First-principles data

diamond cubic Si in Fd-3m, Bi on Si's site next to Pt on Si's site, net spin 1 μB at charge 0 and 0 μB at charge -1, in a metastable form at charge -1 by DD-r2SCAN (remark: the spin is unsure) → charge-state transition level (0/-1) referenced to the VBM 0.88 eV, charge-state transition level (0/-1) under the CBM 0.27 eV
hexagonal AlTi₂N in #194, scandium on the aluminum site (ScAl) by optB86b-vdW on r2SCAN geometries (remark: not checked against measurements) → Sc impurity formation energy, referenced to bulk Sc and bulk Al 1.16 eV
a-InGaZnO (In:Ga:Zn = 2:1:1), H on metal at an O vacancy holding one H (charge +1) by LAK on r2SCAN geometries (remark: such values missed their lab check, which had only other elements; a learned potential made the glass; some sites include a lasting rearrangement of the glass) → mean abs(C_Q) of ²H over 4 sites coordinated by 1 In and 1 Ga 0.068 MHz, mean abs(C_Q) of ²H over 3 sites coordinated by 1 In and 1 Zn 0.064 MHz
OH-terminated α-cristobalite SiO₂(101) with 4.9 single Si-OH groups per nm², band of the wag of CH2 bonded to C and N (mixed with the umbrella of CH3 bonded to C; 4 modes per cell) at the reacting site after the step O-H* + Hf(NEt2)4 → O-Hf(NEt2)3* + HNEt2, A_cell = 1.6 nm² by r2SCAN+rVV10 (remark: such values missed their lab check in r2SCAN+rVV10; the product may have lower forms) → harmonic vibrational frequency (intensity-weighted average) 1388 cm-1, harmonic wavenumber with deuterium substituted for hydrogen 1181 cm-1
a-HfO₂-coated MoS₂ monolayer, O atom (bonded to 3 Hf at 2.01 to 2.15 Å; 2.4 Å from the defect's centre; 6.5 Å into the amorphous HfO2 from the other interface) at an O vacancy (charge +2; 5.1 Å into the amorphous HfO2 from the interface) in a stack by HSE06 on HSE06+D3(BJ) geometries (remark: one small model of the interface; includes a wider rearrangement of the stack) → net charge on O from ground-state IAO population analysis -0.77 e
β-Si3N4 in P63/m, Ge on Si's site next to P on Si's site, net spin 0 μB at charge +1 and 1 μB at charge 0 by r2SCAN (remark: one charge is never the lowest (negative U); such energies were too low in their lab check) → vertical emission energy for radiative electron capture at charge state +1 0.12 eV, vertical defect-to-conduction-band transition energy, initial charge 0 2.60 eV, vertical transition energy for radiative hole capture, initial charge state 0 2.39 eV, E_abs for hole photoemission to the valence band from q = +1 (vertical) 4.87 eV
isolated Al atom on the clean (101) surface of anatase-phase TiO₂ by transition-state theory on r2SCAN+rVV10 (remark: this method missed its lab check on barriers; the adatom is metastable, as it's lower once it enters or rearranges the surface; it lies within the top layers, so is no ordinary adatom; the program warned about an electronic state) → hopping rate per path in the second easiest direction at 25 °C 2.4e-26 s⁻¹, hopping rate per path in the second easiest direction at 100 °C 2e-18 s⁻¹, hopping rate per path in the second easiest direction at 250 °C 2.2e-09 s⁻¹, hopping rate per path in the second easiest direction at 400 °C 0.00023 s⁻¹
Ge on Ti's site in amorphous Ti42C17N41, mean over sites by PBEsol on r2SCAN geometries (remark: not checked against measurements; a learned potential made the glass; some hops differ from the host atom's; sites were chosen for an easy hop of the host's atom) → solute–vacancy binding energy for an adjacent Ti vacancy (positive = attraction) 0.54 eV
W in #229, ordered alloy with Zn on 1 of 16 W sites, charge-neutral W₁₅Zn cell with Pm-3m symmetry by r2SCAN (remark: good to about 1 Å³) → solute-induced change in volume ΔV per atom of zinc, referenced to the pure matrix -1.6 Å³
the reaction Rh(hfac)(CO)2* → Rh(CF3C(O)CC(CF3)O)(CO)2* + H* on Rh(211) precovered with 4.5 Si per nm², 1.78 nm² cell, hfac: hexafluoroacetylacetonate by optB88-vdW//rev-vdW-DF2 (remark: the same calculation in rev-vdW-DF2 missed its lab check on clean surfaces' barriers; it binds differently on the clean surface) → change in apparent activation energy relative to the clean surface, both measured from the gas phase 0.22 eV
HfO₂/SiO₂/(001) Si heterostructure, O vacancy (charge 0; 1.6 Å into the amorphous SiO2 from the SiO2/HfO2 interface nearest the channel's upper face; nearest its centre are Si at 1.1 Å, Si at 1.3 Å and O at 2.1 Å) in a stack by PBEsol on HSE06 geometries (remark: atoms' shifts narrowly missed their lab check; one small model of the interface) → defect-induced Si 2p core-level binding-energy shift without final-state effects, for an individual atom 1.1 Å from the defect centre 0.04 eV, defect-induced Si 2p core-level binding-energy shift without final-state effects, for an individual atom 1.3 Å from the defect centre -0.02 eV, defect-induced initial-state O 1s binding-energy shift averaged over 2 atoms 2.1 Å from the defect center 0.18 eV, defect-induced O 1s core-level binding-energy shift without final-state effects, for an individual atom 2.3 Å from the defect centre 0.21 eV, defect-induced O 1s core-level binding-energy shift without final-state effects, for an individual atom 2.4 Å from the defect centre 0.22 eV, defect-induced O 1s core-level binding-energy shift without final-state effects, for an individual atom 2.5 Å from the defect centre 1.84 eV
alpha-Al2O3 in R-3c, F on O's site next to Hf on Al's site, charge +1, spin 1/2, about C1 symmetry, nucleus: O with 4 Al at 1.83 to 2.01 Å, 3.48 Å from the atom with the most spin by HSE06 → ¹⁷O A_iso -17.4 MHz, anisotropic part b of the ¹⁷O hyperfine interaction (A∥ = a_iso + 2b) -1.72 MHz, ¹⁷O quadrupole coupling constant 2.15 MHz, η 0.59, site spin magnetisation (Voronoi-cell integration) 0.016 electrons, s contribution to the site's PAW-sphere spin magnetisation 0.002 electrons
bare amorphous InGaZnO4, band of the symmetric Zn-O stretch of O bonded to Al and two Zn (one mode per cell) at the reacting site after the step AlMe2* → AlMe* + Me* (earlier: AlMe3 monomer dissociates at its bond to Me), 1.2 nm² cell by r2SCAN+rVV10 (remark: one small patch, and a learned potential made the glass; the product may have lower forms) → mean length of the bonds involved in the stretch 1.934 angstrom, bond-parallel Cartesian force constant k∥ between the two bonded atoms 7.7 eV/Å²
reaction HI* → H* + I* on Al/Co-terminated CoAl(110) precovered with 3.3 I per nm², lateral cell area: 0.91 nm² by rev-vdW-DF2 (remark: this method missed its lab check on clean surfaces' barriers; the saddle is mainly another motion than the bond's breaking; the clean surface's value is doubtful) → change in apparent activation energy relative to the clean surface, both measured from the gas phase -0.15 eV
gas-phase formation of Ta(CH₃)Cl₄ and In(CH₃)₂Cl from TaCl₅ and In(CH₃)₃ via ligand exchange by ωB97M-V//ωB97X-D3(BJ) (remark: not checked against measurements) → enthalpy of reaction at 298 K -36.1 kJ mol⁻¹, reaction free energy ΔG at 100 °C and 1 bar -38.0 kJ mol⁻¹, reaction free energy ΔG at 200 °C and 1 bar -38.7 kJ mol⁻¹, reaction free energy ΔG at 300 °C and 1 bar -39.4 kJ mol⁻¹, reaction free energy ΔG at 400 °C and 1 bar -40.0 kJ mol⁻¹
Al(CH₃CH(CH₂)CH₃)(CH₂CHCH₂) on the Al-terminated NiAl(100) surface by RPBE//rev-vdW-DF2 (remark: the same calculation in rev-vdW-DF2 missed its lab check) → E_form (ref. Al(s), CH₄(g), H₂(g)) 5.38 eV